We ran r2SCAN+rVV10 with HSE06 band edges on a ScAs(100) contact on ZnSe(110) (remark: this method failed a lab check: a barrier's change between two metals on one substrate) and found that its barrier height Φ_Bn is 1.18 eV and its barrier height Φ_Bp is 1.16 eV. We ran r2SCAN with HSE06 band edges on BaSi6 on Si(001) (remark: this method failed its lab check) and found that its barrier height Φ_Bn is 0.58 eV and its barrier height Φ_Bp is 0.54 eV. We ran r²SCAN on Si₀.₇Al₀.₃O₁.₃₅N₀.₃₄ on top of GaN (remark: a learned potential made the glass) and found that its dielectric layer mass density is 2.465 g/cm^3 and its high-frequency dielectric constant of the insulator is 2.528. We ran r2SCAN+rVV10 with HSE06 band edges on BaMg₂As₂(0001) covered by CuPN₂(100) and found that its valence-band edge of CuPN₂ above that of BaMg₂As₂ is -0.34 eV and its conduction-band edge of CuPN₂ above that of BaMg₂As₂ is 1.38 eV. When a ScPt₃(110) contact on AgI(110) is calculated with r2SCAN+rVV10 with HSE06 band edges (remark: this method failed a lab check: a barrier's change between two metals on one substrate), the barrier height Φ_Bn is 1.44 eV and the barrier height Φ_Bp is 0.84 eV. When Au(001)/HfO₂(1̄11) (baddeleyite structure) is calculated with r2SCAN+rVV10, the interfacial spacing d is 1.94 Å. We ran r²SCAN on a Mn₃Al electrode on Al₂O₃ (remark: a learned potential made the glass) and found that its separated-electrode WF is 4.165 eV and its unrelaxed work of separation is 1.660 J m-2. We ran r²SCAN on a crystalline W₃Al electrode on HfO₂ (remark: a learned potential made the glass; this method failed its lab check) and found that its effective gate work function φ_m,eff is 3.899 eV. We ran r²SCAN on Ga₀.₇Zr₀.₃O₁.₆₅ on top of 4H-SiC (remark: a learned potential made the glass) and found that its dielectric layer mass density is 5.036 g/cm^3 and its high-frequency dielectric constant of the insulator is 3.700. When the ML WSi₂N₄/MoSi₂(110) interface is calculated with r2SCAN+rVV10 with HSE06 band edges (remark: this method failed a lab check: a barrier's change between two contacts, against spectra), the barrier height Φ_Bn is 0.813 eV and the barrier height Φ_Bp is 1.882 eV. When Bi_Si at the Ti₅Si₃(0001)/Si(111) interface (1.95×10¹⁴ per cm²) is calculated with r²SCAN (remark: a nearly equal site gives another shift; an idealized interface; this method failed its lab check), the Φ_Bn is 0.28 eV and the Φ_Bp is 0.50 eV. We ran r2SCAN+rVV10 on Fd-3m HfMo2(110) on F-43m ZnS(110) and found that its shortest interatomic distance across the interface is 2.44 Å and its dipole potential step across the interface is -0.08 eV. We ran r2SCAN+rVV10 on Sc(0001)/BeO(101̄0) (wurtzite structure) (remark: this method failed its lab check) and found that its work of separation W_sep is 1.07 J m-2, its work of adhesion (lesser of the work of separation and twice the metal surface energy) is 1.07 J m-2 and its contact angle θ is 106 °. When a NiTa electrode on HfSiO₄ is calculated with r²SCAN (remark: a learned potential made the glass), the separated-electrode WF is 4.095 eV and the unrelaxed work of separation is 1.640 J m-2. We ran HSE06 with spin–orbit coupling on Zn0.625Cd0.375Te/GaSb on GaSb(110) and found that its valence-band edge of Zn₀.₆₂₅Cd₀.₃₇₅Te above that of GaSb is -0.645 eV, its calculated bandgap of Zn₀.₆₂₅Cd₀.₃₇₅Te is 1.626 eV and its calculated bandgap of GaSb is 0.593 eV. When cubic ZnS(100) covered by Ga₂AsP(001) [zincblende (100)], lattice match 2 is calculated with r2SCAN+rVV10 with HSE06 band edges (remark: not checked against measurements), the valence-band edge of Ga₂AsP above that of ZnS is 1.11 eV and the conduction-band edge of Ga₂AsP above that of ZnS is -0.53 eV. When the interface of Zn₀.₃₁₂₅Cd₀.₆₈₇₅Se₀.₈₇₅Te₀.₁₂₅ with InP, strained to InP (110) is calculated with HSE06 with spin–orbit coupling (remark: this method failed a lab check: barrier for electrons), the conduction-band edge of InP above that of Zn₀.₃₁₂₅Cd₀.₆₈₇₅Se₀.₈₇₅Te₀.₁₂₅ is 0.104 eV. We ran r2SCAN+rVV10 with HSE06 band edges on Pnnm In4Se3(100) on R-3m RbErS2(10-11) (remark: 4f levels left out) and found that its valence-band edge of In₄Se₃ above that of RbErS₂ is 1.15 eV and its conduction-band edge of In₄Se₃ above that of RbErS₂ is -1.39 eV. We ran HSE on interstitial hydrogen segregated at the Ti₅Si₃(0001)/Si(111) interface (1.95×10¹⁴ per cm²) (remark: the contact is strongly strained; an idealized interface; the same calculation in r2SCAN failed its lab check) and found that its ΔE_seg (bulk Si → interface) is -1.80 eV, its segregation energy from bulk Ti₅Si₃ is 0.53 eV and its partition energy in Ti₅Si₃ relative to Si is -2.34 eV. We ran r2SCAN+rVV10 on Ni(111)/Al-terminated Ti₂AlC(0001) (211 MAX structure) (remark: this method failed its lab check) and found that its work of separation W_sep is 4.13 J m-2, its work of adhesion (lesser of the work of separation and twice the metal surface energy) is 4.13 J m-2 and its contact angle θ is 48 °. When a Tl₃Hf electrode on SiO₂ is calculated with r2SCAN with HSE06 band edges (remark: a learned potential made the glass; doubtful), the barrier height Φ_Bp is 5.437 eV. We ran r2SCAN+rVV10 on P21/c Ag2SiS3(10-1) on P63/mmc MoS2(0001) and found that its work of separation W_sep is 0.24 J m-2, its shortest interatomic distance across the interface is 2.83 Å and its dipole potential step across the interface is 0.25 eV. We ran r2SCAN+rVV10 on Sb₂Te₃(0001) on top of ZnPtF₆(011̄2) and found that its work of separation W_sep is 0.32 J m-2, its shortest interatomic distance across the interface is 2.87 Å and its dipole potential step across the interface is -1.86 eV. We ran r2SCAN+rVV10 on CoSi₂(111) on top of NiSi₂(111) and found that its work of separation W_sep is 3.47 J m-2, its shortest interatomic distance across the interface is 2.23 Å and its work function of CoSi₂ minus that of NiSi₂ is 0.54 eV. We ran r2SCAN+rVV10 on Sb₂TeSe₂(0001) on top of Mg₃Sb₂(101̄1) and found that its work of separation W_sep is 0.36 J m-2 and its shortest interatomic distance across the interface is 3.00 Å. When Mo₃Ge(111) on top of Pd₃P₂S₈(0001) is calculated with r2SCAN+rVV10, the shortest interatomic distance across the interface is 2.32 Å and the dipole potential step across the interface is -1.83 eV. We ran HSE06 with spin–orbit coupling on the interface of AlN with In₀.₀₆₂₅Al₀.₆₈₇₅Ga₀.₂₅N, strained to AlN (101̄0) and found that its conduction-band edge of In₀.₀₆₂₅Al₀.₆₈₇₅Ga₀.₂₅N above that of AlN is -0.752 eV, its calculated bandgap of AlN is 5.635 eV and its calculated bandgap of In₀.₀₆₂₅Al₀.₆₈₇₅Ga₀.₂₅N is 4.415 eV. We ran a dielectric-dependent hybrid with spin–orbit coupling on the interface of β-(AlₓGa₁₋ₓ)₂O₃ (x = 0.125) with β-(AlₓGa₁₋ₓ)₂O₃ (x = 0.375), strained to β-Ga₂O₃ (010) and found that its conduction-band edge of β-Al₀.₇₅Ga₁.₂₅O₃ above that of β-Al₀.₂₅Ga₁.₇₅O₃ is 0.523 eV, its calculated bandgap of β-Al₀.₂₅Ga₁.₇₅O₃ is 5.240 eV and its calculated bandgap of β-Al₀.₇₅Ga₁.₂₅O₃ is 5.781 eV. We ran r2SCAN+rVV10 on Cu(111)/GeO₂(101) (rutile structure) (remark: this method failed a lab check: a work of adhesion's change between two substrates) and found that its work of separation W_sep is 1.50 J m-2, its work of adhesion (lesser of the work of separation and twice the metal surface energy) is 1.50 J m-2 and its contact angle θ is 101 °. When ZrTe₃(001) on top of TiTc(100) is calculated with r2SCAN+rVV10, the work of separation W_sep is 2.64 J m-2, the shortest interatomic distance across the interface is 2.60 Å and the work function of ZrTe₃ minus that of TiTc is 0.86 eV. When LaGa₂(101̄1) on top of Ba₂BiSbO₆(112̄0) is calculated with r2SCAN+rVV10 (remark: this method failed a lab check: work of separation), the work of separation W_sep is 1.93 J m-2. We ran r²SCAN on a Hf₅Ge₃/4H-SiC(0001) Schottky contact and found that its specific interfacial energy is 1.85 J m-2.